{"formula": "Rh(acac)3 adsorbed on Rh(111) precovered with 3.2 C2H5 per nm²", "case": "1.57 nm² cell, acac: acetylacetonate", "xc": "rev-vdW-DF2", "net adsorbate charge (Bader partitioning of the electron density) [e]": -0.82, "Δφ on adsorption [eV]": -0.83, "largest harmonic frequency of the adsorbed species [cm-1]": 3106}
{"formula": "C* on Si-terminated tetragonal WSi2(112) pre-covered with 9.6 CO nm⁻²", "case": "1.24 nm² of surface per periodic cell", "xc": "rev-vdW-DF2", "remark": "the surface itself rearranges; the layer rearranges into a lower form than its reference; an adsorbed state may be short-lived; the layer has a lower arrangement that the search missed; the search may have missed a lower arrangement of the layer; may include a further rebuilding of the surface; the layer is metastable", "net adsorbate charge (Bader partitioning of the electron density) [e]": -2.43, "Δφ on adsorption [eV]": -0.35, "largest harmonic frequency of the adsorbed species [cm-1]": 760}
{"formula": "SiMe3Cl adsorbed on amorphous Ta2O5 with 4.7 OH per nm²", "case": "0.79 intact molecules per nm²", "xc": "r2SCAN+rVV10", "remark": "one small patch, and a learned potential made the glass; the surface is metastable, as it has a lower form; at best metastable, as a reacted form is lower in r2SCAN+rVV10", "Bader net charge on the adsorbed molecule or its fragments [e]": 0.03, "E_vac(after adsorption) − E_vac(before adsorption) [eV]": 0.10}
{"formula": "Ru(dmpd) adsorbed on Ru(10-15) precovered with 13.3 O per nm²", "case": "1.35 nm² cell, dmpd: 2,4-dimethylpentadienyl", "xc": "rev-vdW-DF2", "remark": "the search may have missed a lower arrangement of the layer", "net adsorbate charge (Bader partitioning of the electron density) [e]": 1.19, "Δφ on adsorption [eV]": -1.64, "largest harmonic frequency of the adsorbed species [cm-1]": 3128}
{"formula": "O(ads) on Mo(110) predosed with I to 5.3 atoms per nm²", "case": "1.12 nm² of surface per periodic cell", "xc": "rev-vdW-DF2", "net adsorbate charge (Bader partitioning of the electron density) [e]": -1.07, "Δφ on adsorption [eV]": 0.09, "largest harmonic frequency of the adsorbed species [cm-1]": 509}
{"formula": "cyclo[C(CH3)(SiCl)CHCHCHCH] adsorbed on Si-terminated HfSi(210) (axes b < c < a)", "xc": "rev-vdW-DF2", "remark": "some starts fell apart, so it may be short-lived", "net adsorbate charge (Bader partitioning of the electron density) [e]": -0.66, "ΔWF on adsorption, 1.07 nm² per adsorbate [eV]": -0.31, "largest harmonic frequency of the adsorbed species [cm-1]": 3126}
{"formula": "COOH adsorbed on a (211) iridium surface already carrying 1.6 ethylcyclopentadienyl ligands per square nanometer", "case": "1.82 nm² of surface per periodic cell", "xc": "rev-vdW-DF2", "net adsorbate charge (Bader partitioning of the electron density) [e]": -0.42, "Δφ on adsorption [eV]": -0.12, "largest harmonic frequency of the adsorbed species [cm-1]": 3500}
{"formula": "SiH4 adsorbate on a tetragonal MoSi2(112) slab with Si termination and a pre-existing I adlayer of 6.5 atoms nm⁻²", "case": "1.24 nm² of surface per periodic cell", "xc": "rev-vdW-DF2", "remark": "the surface itself rearranges; the layer has a lower arrangement that the search missed", "net adsorbate charge (Bader partitioning of the electron density) [e]": -0.04, "Δφ on adsorption [eV]": -0.06, "largest harmonic frequency of the adsorbed species [cm-1]": 2180}
{"formula": "SiH2CH3 adsorbed on Si-terminated CoSi2(111) precovered with 5.4 Co per nm²", "case": "1.12 nm² cell", "xc": "rev-vdW-DF2", "net adsorbate charge (Bader partitioning of the electron density) [e]": 0.11, "Δφ on adsorption [eV]": -0.33, "largest harmonic frequency of the adsorbed species [cm-1]": 3043}
{"formula": "AlBr2 on Al-terminated ZrAl3(110) with the ZrAl₃-type (D0₂₃) structure", "xc": "rev-vdW-DF2", "net adsorbate charge (Bader partitioning of the electron density) [e]": -0.72, "ΔWF on adsorption, 1.47 nm² per adsorbate [eV]": 0.21, "largest harmonic frequency of the adsorbed species [cm-1]": 346}
{"formula": "OH adsorbed on (110)-oriented, Al/Rh-terminated RhAl after prior adsorption of 8.9 O atoms per nm²", "case": "1.01 nm² of surface per periodic cell", "xc": "rev-vdW-DF2", "remark": "the surface itself rearranges; may include a further rebuilding of the surface", "net adsorbate charge (Bader partitioning of the electron density) [e]": -0.82, "Δφ on adsorption [eV]": 0.04, "largest harmonic frequency of the adsorbed species [cm-1]": 3817}
{"formula": "atomic Ni adsorbed on Ni/Si-terminated NiSi(111) precovered with 10.4 O per nm²", "case": "1.16 nm² of surface per periodic cell", "xc": "rev-vdW-DF2", "remark": "the surface itself rearranges; the layer rearranges into a lower form than its reference; an adsorbed atom has sunk below the surface; the layer has a lower arrangement that the search missed; the search may have missed a lower arrangement of the layer; may include a further rebuilding of the surface", "net adsorbate charge (Bader partitioning of the electron density) [e]": -0.33, "Δφ on adsorption [eV]": 0.01, "largest harmonic frequency of the adsorbed species [cm-1]": 232}